Calculated properties

a parallel bilayer of MgCl2 on HfS2 sliding from AbC AbC to AbC BcA stacking, sites lettered from the bottom, anions in capitals, strained to a common lattice by optB86b-vdW (remark: not checked against measurements; this method probably binds layers somewhat too strongly) → Eb (AbC AbC) 18.11 meV Å⁻², sliding activation energy out of AbC AbC stacking 15.31 meV per unit cell, sliding barrier per area out of AbC AbC stacking 1.351 meV Å⁻², interlayer sliding barrier out of the AbC BcA stacking 6.68 meV per unit cell
GaSe monolayer on a polar CuBiP2Se6 monolayer, √3×√3-on-1×1 heterostructure, rotation angle θ = 30°, misfit strain in the polar layer, which is polarized toward the GaSe on its Cu-containing side by optB86b-vdW (remark: not checked against measurements; sensitive to the choice of valence shells) → energy per unit area required to separate the layers 19.87 meV Å⁻², van der Waals gap (distance between facing atomic planes) 3.170 angstrom
a bilayer of SnSSe (S-Sn-Se from the bottom) sliding from AbC AbC to AbC BcA stacking, sites lettered from the bottom, anions in capitals by optB86b-vdW (remark: not checked against measurements; sensitive to the choice of valence shells) → Eb (AbC AbC) 20.73 meV Å⁻², sliding activation energy out of AbC AbC stacking 32.00 meV per unit cell, sliding barrier per area out of AbC AbC stacking 2.627 meV Å⁻², interlayer sliding barrier out of the AbC BcA stacking 7.56 meV per unit cell, peak interlayer shear stress (AbC AbC start) 502 MPa
a 4-layer stack of GaS in AbbA BccB AbbA BaaB stacking, sites lettered from the bottom, anions in capitals by optB86b-vdW (remark: not checked against measurements; this method probably binds layers somewhat too strongly) → binding energy per pair of adjacent layers 19.23 meV Å⁻²
MoS2 (4 layers, AbA/BaB/AcA/CaC polytype), stacking order: bottom → top, anions: uppercase by optB86b-vdW (remark: not checked against measurements; this method probably binds layers somewhat too strongly) → binding energy per pair of adjacent layers 25.30 meV Å⁻²
antiparallel bilayer of CdI2-type ZnCl2 sliding from AbC AcB to AbC BaC stacking, stacking order: bottom → top, anions: uppercase by rev-vdW-DF2 (remark: not checked against measurements; this method probably binds layers somewhat too strongly) → energy per unit area required to separate the layers 13.09 meV Å⁻², sliding energy barrier 9.53 meV per unit cell, sliding barrier per area ΔE/A 0.874 meV Å⁻²
antiparallel bilayer of H-WTe2 on SnS2 sliding from AbC AcA to AbC BaB stacking, atomic planes listed from the bottom, A/B/C for anions, layers strained to share one in-plane unit cell by optB86b-vdW (remark: not checked against measurements; rough, as the gap is nearly or fully closed; sensitive to the choice of valence shells) → interlayer binding energy (in AbC AcA stacking) 23.94 meV/Å², sliding barrier (out of AbC AcA stacking) 36.87 meV per unit cell, sliding barrier per area (out of AbC AcA stacking) 3.301 meV/Å², Eb for sliding out of AbC BaB stacking 5.72 meV per unit cell, peak interlayer shear stress (out of AbC AcA stacking) 642 MPa
5-layer stack of H-MoTe2 in AbA BcB AbA BcB CaC stacking, stacking order: bottom → top, anions: uppercase by LDA (remark: not checked against measurements; the LDA lacks long-range dispersion) → binding energy per pair of adjacent layers 13.63 meV Å⁻²
6-layer WS2 in AbA BcB AbA CaC BcB CaC stacking, stacking order: bottom → top, anions: uppercase by LDA (remark: not checked against measurements; the LDA lacks long-range dispersion) → binding energy per pair of adjacent layers 12.09 meV Å⁻²
SnSe2(1L)/In2S3(1L) stack (polar In2S3, α-In2Se3 prototype), 1×1 SnSe2 on the tetrahedral side of a 1×1 polar layer strained to match, P toward SnSe2 by optB86b-vdW (remark: not checked against measurements; sensitive to the choice of valence shells) → energy per unit area required to separate the layers 19.65 meV Å⁻², van der Waals gap (distance between facing atomic planes) 2.980 angstrom
a bilayer of GaSe-type GaInTe2 (Te-Ga-In-Te from the bottom) sliding from AbbA BccB to AbbA CaaC stacking, sites lettered from the bottom, anions in capitals by rev-vdW-DF2 (remark: not checked against measurements; sensitive to the choice of valence shells) → interlayer binding energy (in AbbA BccB stacking) 15.89 meV/Å², sliding barrier (out of AbbA BccB stacking) 25.16 meV per unit cell, sliding barrier per area (out of AbbA BccB stacking) 1.643 meV/Å², sliding barrier (out of AbbA CaaC stacking) 19.56 meV per unit cell, peak interlayer shear stress (out of AbbA BccB stacking) 334 MPa
bilayer of GaSe-type GaInS2 (S-In-Ga-S from the bottom) on SnSe2 sliding from AbC AccA to AbC BaaB stacking, atomic planes listed from the bottom, A/B/C for anions, layers strained to share one in-plane unit cell by optB86b-vdW (remark: not checked against measurements; sensitive to the choice of valence shells) → interlayer binding energy (in AbC AccA stacking) 19.47 meV/Å², ΔEs per unit cell, starting from AbC AccA stacking 17.39 meV per unit cell, sliding barrier per area out of AbC AccA stacking 1.410 meV Å⁻², sliding barrier out of AbC BaaB stacking 12.21 meV per unit cell, maximum interlayer shear stress for sliding out of AbC AccA stacking 295 MPa
GaSe-type In2SeTe homobilayer with Se-terminated inner faces, Te-terminated outer faces and In pairs mid-layer, sliding from the AbbA BccB to the AbbA CaaC stacking, stacking order: bottom → top, anions: uppercase by rev-vdW-DF2 (remark: not checked against measurements; sensitive to the choice of valence shells) → energy per unit area required to separate the layers 15.94 meV Å⁻², sliding energy barrier 25.93 meV per unit cell, sliding barrier per area ΔE/A 1.711 meV Å⁻², τ_max for interlayer sliding 355 MPa
monolayer MoS2 on a polar monolayer of α-In2Se3, √7×√7 on 2×2 cells, rotated by 19°, the polar layer strained to fit, the polar layer's dipole away from MoS2, which lies on its sixfold side by optB86b-vdW (remark: not checked against measurements; sensitive to the choice of valence shells) → energy per unit area required to separate the layers 18.73 meV Å⁻², van der Waals gap (distance between facing atomic planes) 3.220 angstrom
bilayer of GaSe-type Ga2SSe (S-Ga-Ga-Se from the bottom) sliding from AbbA BaaB to AbbA CbbC stacking, stacking order: bottom → top, anions: uppercase by optB86b-vdW (remark: not checked against measurements; sensitive to the choice of valence shells) → interlayer binding energy (in AbbA CbbC stacking) 18.83 meV/Å², barrier to slide out of AbbA CbbC stacking 14.35 meV per unit cell, sliding barrier per area (out of AbbA CbbC stacking) 1.221 meV/Å², per-cell sliding energy barrier out of AbbA BaaB stacking 12.83 meV per unit cell, peak interlayer shear stress (out of AbbA CbbC stacking) 295 MPa
AbbA-BccB-AbbA-stacked 3-layer InSe, stacking order: bottom → top, anions: uppercase by rev-vdW-DF2 (remark: not checked against measurements; sensitive to the choice of valence shells) → binding energy per pair of adjacent layers 15.88 meV Å⁻²